Compound	Symmetry	System	Functional	Remark	Specific surface energy [J m⁻²]
Cu4CdGe2S7	Cc, no. 9	(31-2) surface	r2SCAN meta-GGA	may be polar	0.48
RbBiZnTe3	Cmcm, no. 63	(011) surface	r2SCAN+rVV10	-	0.37
ordered Hg0.75Zn0.25Te	I-42m, no. 121	(001) surface	r2SCAN meta-GGA	-	0.16
H-LaBO3	P2_1/m, no. 11	(11-2) surface	r2SCAN meta-GGA	-	0.81
IrB	P-6m2, no. 187	(30-31) surface	DFT (PBEsol)	-	2.34
Nb3Al2N	P4_132, no. 213	(221) surface	r2SCAN meta-GGA	-	2.25
Zr3InC	Cmcm, no. 63	(001) surface	r2SCAN meta-GGA	-	1.81
alpha″-Fe8N	-	(101) surface	r2SCAN meta-GGA	-	2.41
Sc3In5	Cmmm, no. 65	(221) surface	r2SCAN meta-GGA	-	0.89
Hf3Pd3Al2	P6_3/mcm, no. 193	(0001) surface	r2SCAN meta-GGA	-	1.91
Dy3Sb5O12	I-43m	(100) surface	r2SCAN meta-GGA	-	0.84
Ti3Cu	P4/mmm, no. 123	(110) surface	r2SCAN meta-GGA	-	1.99